DFT results

With DFT (r2SCAN), we obtain for GeNb2O5 in P-1, no. 2 (remark: the magnetic order is undecided) a maximum on-site magnetic moment of 0.10 μB, a net magnetization of 0.01 T and an absolute spin polarisation at the Fermi level of 15 %.

Calculations on RbAl(SeO4)2 in P-3, no. 147 with DFT (r2SCAN) yield a mass per unit volume of 3.70 g/cm^3, a signed distance to the hull of all other phases (positive above) of -47 meV atom⁻¹ and an E_coh of 4.18 eV/atom.

With hybrid DFT (HSE06), we obtain for Fe(CH6N3)2(SO4)2F in C2/c, no. 15 a computed minimum direct band gap of 3.29 eV.

With r2SCAN+rVV10, we obtain for Bi3O4 in P-1, no. 2 an enthalpy of formation of -1.19 eV/atom.